First-principles data

| Formula | Space group | Case | Theory | Remark | Result |
|---|---|---|---|---|---|
| Ti | P63/mmc | Re on Ti's site at the top of the slip by 1/3[-12-10] on (10-10) | r2SCAN | this method probably overstates the magnetism | distance from Re to its nearest atom (on the site nearest the fault plane) 2.514 Å; distance from Re to its nearest atom (far from the fault) 2.631 Å |
| the reaction Ru(hfac)2(CO)2* → Ru(hfac)(CO)2* + hfac* on Ru(0001) precovered with 5.0 H per nm² | - | 1.59 nm² cell, hfac: hexafluoroacetylacetonate | rev-vdW-DF2 | this method missed its lab check on clean surfaces' barriers; the search may have missed a lower arrangement of the layer; any barrier to entering the layer is left out; DFT didn't follow the whole path | energy of the transition state relative to the gas-phase reactant -2.49 eV |
| Cr₂O₃ (bulk) | R-3c | etch reaction 1/2 Cr2O3(s) + 3 CH3COOH(g) → Cr(CH3COO)3(g) + 1.5 H2O(g) | r2SCAN+rVV10 | the last uptake includes an O atom's return to its site | overall reaction energy per atom removed 0.50 eV |
| alpha-Al2O3 | R-3c | Si on Al's site, net spin 1 μB at charge 0 and 0 μB at charge -1, in a metastable form at charge -1 | HISS | one charge is never the lowest (negative U); this method missed its lab check | transition level above valence band (0/-1) 7.69 eV; transition level below conduction band (0/-1) 1.76 eV |
| reaction SiHF₂* → SiHF* + F* on Si-terminated ZrSi₂(021) (axes c < a < b) | - | - | RPBE//rev-vdW-DF2 | not checked against measurements | reaction energy (each species adsorbed separately) 0.01 eV |
| aqueous reaction H2F2O2Si2 (SMILES F[Si]1(F)O[SiH2]O1) + H3PO4 → SiF2(OSiH2OH)(OP(O)(OH)2) | - | undissociated solutes at 1 mol L⁻¹ in pure water, no explicit solvent molecules | DLPNO-CCSD(T)/CBS//B3LYP-D4 plus ωB97M-V/SMD solvation | checked against only a few measurements | Gibbs energy of reaction at 25 °C -95.0 kJ/mol |
| the reaction Sc(Me-amd)Cp2* → Sc(cyclo[CCHCHCHCH])(Me-amd)(Cp)* + H* on Sc/Si-terminated ScSi(010) (axes c < a < b) | - | Me-amd: N,N'-dimethylacetamidinate | r2SCAN+rVV10//rev-vdW-DF2 | the same calculation in rev-vdW-DF2 missed its lab check | energy of the transition state relative to the gas-phase reactant -1.68 eV |
| HZO (HfZrO₄) | P2₁ | Ce_Hf defect, ordered alloy | r2SCAN with HSE06 band edges | such peaks were too low in GaN; not checked against measurements | emission peak if radiative (hole capture at charge -1) 2.83 eV |
| monoclinic HfO2 | P21/c | W on Hf's site next to a vacancy of Hf, net spin 1 μB at charge +1 and 0 μB at charge 0, in a metastable form at charge 0 | HISS | one charge is never the lowest (negative U); such values missed their lab check | relaxation energy (charge +1, from the geometry of charge 0) 1.69 eV; Huang Rhys factor (charge +1, from the geometry of charge 0) 49; effective phonon energy (charge +1, along the +1/0 configuration coordinate) 31 meV; relaxation energy (charge 0, from the geometry of charge +1) 1.73 eV; Huang Rhys factor (charge 0, from the geometry of charge +1) 49; effective phonon energy (charge 0, along the +1/0 configuration coordinate) 31 meV |
| cubic AlSc | Pm-3m | Bᵢ defect, p(B₂H₆) = p(H₂) = 1 bar, assuming no compound formation | RPBE on rescaled r2SCAN geometries | not checked against measurements; beyond the dilute limit, so only a formal value | log10 of the solubility in B atoms per host atom (400 °C) -0.9; log10 of the solubility in B atoms per host atom (800 °C) 1.5 |
| bare AlN(10-10) | - | ordered monolayer of the thiol C6H6S (R-SH → RS* + H*, R = phenyl, H* on a surface anion), 4.32 molecules per nm², 2 per cell | optB88-vdW on rev-vdW-DF2 geometries | not checked against measurements | reaction energy per molecule (from the uncoated surface and the gas, negative if favourable) -3.38 eV |
| (100)-oriented copper with 1.0 × 10¹⁴ chlorine atoms/cm² added to its bare surface | - | recoil ejection of Cu from the surface, kick along the outward normal to Cu, 8 Cu-Cu and 1 Cu-Cl bonds to the surface, 1.67 Å below the highest atom, 1.01 nm² cell at 0 K | r2SCAN | this method missed its lab check on differences between elements' cohesive energies | frozen-atom removal energy (to take neutral Cu far away with every atom frozen) 4.38 eV |
| Al(CH3CH(CH2)CH3)3 adsorbed on Al-terminated RuAl(100) precovered with 1.9 Me-amd per nm² | - | 1.61 nm² cell, Me-amd: N,N'-dimethylacetamidinate | r2SCAN+rVV10//rev-vdW-DF2 | the same calculation in rev-vdW-DF2 missed its lab check on clean surfaces | adsorption energy (negative if bound) -1.57 eV; change in adsorption energy from the clean surface (positive if weaker) 0.26 eV |
| dissociation of adsorbed SiH₃Cl into adsorbed SiH₂Cl and H on the Cl-covered, Si-terminated NiSi₂(111) surface (9.5 Cl nm⁻²) | - | simulation cell of 1.15 nm² in the surface plane | rev-vdW-DF2 | the surface itself rearranges; the layer rearranges into a higher form than its reference, and a lower one may exist | Si-H distance in the transition state (breaking bond) 2.00 Å; magnitude of the transition state's imaginary frequency (rigid slab) 997 cm-1; net Bader charge on the adsorbate in the transition state -0.17 e; zero-point correction to the forward barrier -0.07 eV |
| freestanding ZrO₂ membrane with (001) faces and 6 cation layers, derived from the tetragonal P42/nmc polymorph | - | NH₃ adsorbed on both surfaces at 1 per 26 Å² each, indexed to lattice parameters 3.6, 3.6 and 5.2 Å | r2SCAN+rVV10 | not checked against measurements; the film left that phase as it relaxed, and what it became depends on the search | spacing between cation layers 1 and 2 (counted from the surface, mean of both faces) 2.692 Å; spacing between cation layers 2 and 3 (counted from the surface, mean of both faces) 2.690 Å; spacing between cation layers 3 and 4 (counted from the surface, mean of both faces) 2.685 Å |
| geminal-silanol-terminated α-quartz SiO₂(0001) (9.7 OH nm⁻²) | - | etch step (*O)2SiCl2 + HCl(g) + H2O(g) → (*O)SiCl3 + *OH + H2O(g) (HCl breaking the Si-O back bond, with H2O as the proton's relay), periodic slab with a lateral area of 1.44 nm² | r2SCAN+rVV10 | - | highest occupied level of the slab (before the step, relative to vacuum) -8.15 eV; lowest unoccupied level of the slab (before the step, relative to vacuum) -1.89 eV; highest occupied level of the slab (after the step, with any gaseous product gone, relative to vacuum) -8.04 eV; lowest unoccupied level of the slab (after the step, with any gaseous product gone, relative to vacuum) -1.72 eV |
| a-In–Ga–Zn–O with cation ratio In:Ga:Zn = 1:2:1 | - | H atom (neighbours In at 1.78 Å (which has 4 O), Zn at 1.94 Å (4 O), Ga at 2.11 Å (5 O); nearest O at 2.36 and 2.41 Å) at an O vacancy with one H 3.9 Å away (charge -1; as H on metal; the missing O was bonded to 1 In and 2 Ga; the metals nearest to the vacant site are In at 1.4 Å, Ga at 1.7 Å, Zn at 2.2 Å, Ga at 2.8 Å and Zn at 3.6 Å) | r2SCAN | such values missed their lab check, which had only other elements; a learned potential made the glass; metals trap two of the electrons, and in HSE06 such forms are almost never as stable as charge +1; the sign means little, as η is near 1 | quadrupole coupling C_Q of ²H 0.044 MHz; field-gradient asymmetry η 0.92 |
| O at the Σ9 (221)[1-10] symmetric tilt grain boundary in bcc W | - | one solute atom per 0.90 nm² | RPBE | the same calculation in r2SCAN missed its lab check | segregation energy from an interstitial site in bulk W (negative if bound) (most stable site) -3.28 eV |
| zinc-blende gallium(III) arsenide | F-43m | nearest-neighbor Te_As–O_As pair, charge +1, spin 1/2, about C1 symmetry, nucleus: Te with 4 Ga at 2.67 to 2.74 Å, part of the defect, 4.58 Å from the atom with the most spin | PBEsol on HSE06 geometries | this charge is never the stable one; the isotropic part lacks core polarization; in a test radical the isotropic part was over 25% off the all-electron value | isotropic ¹²⁵Te hyperfine coupling a 1.99 MHz; axial ¹²⁵Te hyperfine coupling b (A∥ = a + 2b) -10.9 MHz |
| clean (111) surface of rhodium | - | C atom (in C5H5Ru; bonded to H, 2 C and Ru; one of 5 alike) of reacted RuCp2 (split into C5H5Ru (on Rh) and C5H5 (on Rh)), adsorbed at an areal density of 1.01/nm² | r2SCAN ΔSCF on r2SCAN+rVV10 geometries | its lab check passed, but had no case like this; other products may be lower | core-level C 1s binding energy (from the Fermi level, calibrated to one measured line) 284.50 eV |
| SiH3(NiPr2) adsorbed on bare In0.5Ga0.5As(110) | - | coverage 0.69 per nm², intact | r2SCAN+rVV10 | the alloy is an ordered stand-in | shortest bond from adsorbate H to surface In 2.14 Å; largest change in Si-H bond length on adsorption 0.059 Å; largest change in Si-N bond length on adsorption -0.015 Å |
| a-In–Ga–Zn–O with cation ratio In:Ga:Zn = 3:2:1 | - | In atom (neighbours O at 2.12, 2.14, 2.15 and 2.19 Å; H at 1.76 Å; nearest metal Ga at 3.15 Å; 1.76 Å from the defect) at interstitial H (charge -1; as H on metal; nearest metals In at 1.8 Å, Zn at 2.1 Å, Ga at 2.7 Å, Zn at 3.1 Å and Ga at 3.5 Å) | r2SCAN | such values missed their lab check, which had only other elements; a learned potential made the glass; usually not the lowest form at this charge | quadrupole coupling C_Q of ¹¹⁵In -184 MHz; field-gradient asymmetry η 0.43 |
| Ta on W's site in free-standing monolayer WS2 (2H) under 2% biaxial compression | - | - | rev-vdW-DF2 | depends on the cell's size; a carrier spreads over the cell; a lower bound, as the guest's own compounds aren't counted; not checked against measurements | formation energy when neutral (W-rich, with Ta from bcc Ta) -0.28 eV; formation energy when neutral (S-rich, with Ta from bcc Ta) -2.73 eV |
| hydroxylated anatase TiO2(001), with 4.7 terminal OH per nm² | - | reaction O-Ti(OEt)3* + H2O → O-Ti(OH)(OEt)2* + EtOH (co-reactant's ligand exchange; following O-H* + Ti(OEt)4 → O-Ti(OEt)3* + EtOH; the grafted Ti is bonded to one O and one OH of the surface), 1.28 nm² cell | r2SCAN+rVV10 | this method missed its lab check on barriers | activation barrier (from the adsorbed state) 0.73 eV; transition-state energy (relative to the separated reactants) 0.07 eV; reverse barrier (from the adsorbed products) 0.62 eV; overall barrier (largest rise from any state to a later one, desorption included) 0.92 eV |
| a-In–Ga–Zn–O with cation ratio In:Ga:Zn = 2:1:2 | - | metal with a share of the trapped electrons at an O vacancy (charge 0) | LAK on r2SCAN geometries | such values missed their lab check, which had only other elements; a learned potential made the glass; some sites may ionize in a larger cell | size of the quadrupole coupling C_Q of ¹¹⁵In (mean over 20 sites where that is In) 206 MHz; size of the quadrupole coupling C_Q of ¹¹⁵In (lowest of 20 sites where that is In) 61 MHz; size of the quadrupole coupling C_Q of ¹¹⁵In (highest of 20 sites where that is In) 374 MHz; scatter (1σ) of the size of the quadrupole coupling C_Q of ¹¹⁵In (over 20 sites where that is In) 91 MHz; size of the quadrupole coupling C_Q of ¹¹⁵In (mean over the 3 sites where it's bonded to 3 O) 316 MHz; size of the quadrupole coupling C_Q of ¹¹⁵In (mean over the 12 sites where it's bonded to 4 O) 201 MHz |
| fluorite calcium fluoride | - | Y_Ca defect, μ_tot(q = 0) = 1 μB, μ_tot(q = -1) = 0 μB, q = 0 in a metastable atomic configuration | DD-r2SCAN | one charge is never the lowest (negative U); a lower electronic state was found; such barriers missed their lab check, and real ones can be far lower | classical capture barrier from the configuration-coordinate curves (electron capture at charge 0) 0.03 eV; Marcus capture barrier (electron capture at charge 0) 0.02 eV |
| wurtzite GaN | P63mc | Mn on Ga's site, charge +2, 2 unpaired electrons, no free-carrier scattering, 1e20 defects/cm³ | HSE06 (partly with r2SCAN force constants) + T-matrix and Boltzmann transport | the same calculation in r2SCAN missed its lab check on dopants that give free carriers; the defect's scattering is probably a little low; leaves out scattering by the defect's spin or reorientation; the change in the bonds probably reaches beyond the atoms calculated; from a small supercell, whose images affect the defect strongly | lattice thermal conductivity at 300 K (perpendicular to c) 162 W/(m K); lattice thermal conductivity at 300 K (along c) 151 W/(m K) |
| Si₂H₆ on the fluorinated (111) surface of bixbyite In₂O₃ carrying 3.4 bridging F atoms per nm² | - | non-dissociative adsorption, θ = 0.56 nm⁻² | r2SCAN+rVV10 | at best metastable, as a reacted form is lower in r2SCAN+rVV10; a bond of the surface opens; some Bader basins are ill defined | net Bader charge on the adsorbate 0.27 e |
| the gas-phase dissociation Pt(NH2)(acac) → Pt(acac) + NH2 | - | acac: acetylacetonato | r2SCAN-D4//ωB97X-D3(BJ) | not checked against measurements | bond dissociation energy at 0 K 3.76 eV |
| hexagonal tantalum mononitride (TaN) | P-6m2 | (10-10) cleavage through a layer of substitutional Re on Ta sites, WC-type structure, 2.95 Re per nm² or 1 per 4 primitive surface cells, neutral cell, cleaved between planes 1.70 Å apart, N-terminated on one side and Ta-terminated on the other | r2SCAN+rVV10 on r2SCAN geometries | not checked against measurements; r2SCAN probably overstates the clean faces' magnetism; the clean faces are a reconstruction, which may need heat to form | change in the relaxed work of separation per Re atom (its segregation energy from the crystal to the new surface, negative if it embrittles) -1.03 eV; relative change in the relaxed work of separation (from the pure crystal's) -9.9 %; relaxed work of separation (both faces together) 4.45 J/m² |
| substitutional N on an O site with added H near the amorphous SiO₂/amorphous InGaZnO₄ interface | - | at a depth of 6.5 Å in amorphous InGaZnO₄ from interface 1 | r2SCAN | one site in one model; one charge is only metastable; the glass itself may hold the carrier; the passivant doesn't stay bonded at the defect; includes a wider rearrangement of the stack; an unsure charge correction; the same calculation in HSE06 missed its lab check | transition level above valence band of amorphous InGaZnO4 (+5/+4) 2.42 eV |
| otherwise clean InAs(110) surface | - | reaction SiH3* → SiH2* + H* (decomposition of an adsorbed fragment; the group's H moves to a surface In atom that is two bonds from its site, and its Si atom bonds to a surface As atom that is bonded to its site) at two bonded surface atoms (In-SiH3 and As-H), 1.57 nm² slab cell | rev-vdW-DF2//r2SCAN+rVV10 | not checked against measurements | reaction energy 0.94 eV; reaction energy (to the product, at the best site found) 0.69 eV |